## breaking of the silicon-silicon bond in SiH2(SiH3)-SiH3 (a molecular model of silicon) by the OH⁻ ion in water, 6 additional explicit H₂O, etchant at 1 mol L⁻¹, associative reaction path
B3LYP-D4/C-PCM results
remark: this method missed its lab check
Gibbs energy rise at 25 °C (between the two points that set ωB97M-V's barrier): 80.0 kJ/mol

## reaction Al(Me-amd)(CH3)2* → Al(CH3)2* + Me-amd* on Al-terminated NiAl(100), Me-amd: N,N'-dimethylacetamidinate
RPBE//rev-vdW-DF2 results
remark: this method puts whole depositions too far uphill
reaction energy (each species adsorbed separately): -0.26 eV

## the aqueous cleavage of the Hf-O bond of HfF3-OHf(OH)3 (a cluster model of HfO2) by H2O2 (keeping its O-O bond), 3 further explicit waters, etchant at 1 mol/L, a path on which the metal first binds the new group
LC-ωPBE-D3(BJ)/SMD//B3LYP-D4 results
remark: this method missed its lab check; the change with temperature is unreliable; the metal has fewer neighbors than in many solids, so may react far more easily than its film; the metal may hold too few waters; ωB97M-V's barriers on metals are below measured ones; forms with a further bridge, which can be much lower, were left out
log10 of the Eyring rate per bond in s⁻¹ (80 °C, 1 mol/L of etchant): 3.3

## an O vacancy with added S near the interface of amorphous HfO2 on amorphous InGaZnO4, 0.0 Å into the amorphous HfO2 from interface 1
hybrid DFT (HSE06) results
remark: one site in one model; includes a wider rearrangement of the stack; a lower structure may be missing; the defect moves or rebonds away from this site; not checked against measurements
binding energy (positive if bound) relative to a free S atom (Fermi level at the VBM of amorphous InGaZnO4): 11.63 eV
binding energy (positive if bound) relative to a free S atom (Fermi level at mid-gap of amorphous InGaZnO4): 6.38 eV